At the PET-MAD-S 1.6 (machine-learned potential) level, a (10$\bar{1}$0) slab of GaIr$_{3}$Sc$_{2}$ (space group P$\bar{3}$m1, no. 164) (11.5 Å thick) shows an E$_{surf}$ of 2.33 J m⁻².